First-principles data

We ran HSE06 + spin-orbit coupling on hexagonal NaSnP (space group P6_3mc) and found that its undoped Seebeck coefficient with scattering by density of states (600 K) is -493 μV/K and its undoped Seebeck coefficient with scattering by density of states (900 K) is -264 μV/K. We ran r²SCAN + spin-orbit coupling on MgMoN2 (space group P63/mmc) (remark: The undoped crystal's own electrons and holes change the coefficient by 10 μV/K or more up to 10¹⁸ per cm³ at 900 K, and the second set's often at heavier doping and lower temperature too. Those values hang on the gap, and on giving electrons and holes the same relaxation time. r2SCAN usually makes a gap too narrow. HSE06 gives these bands a gap of 1.24 eV) and found that its undoped Seebeck coefficient with scattering by density of states (600 K) is 637 μV/K and its undoped Seebeck coefficient with scattering by density of states (900 K) is 434 μV/K.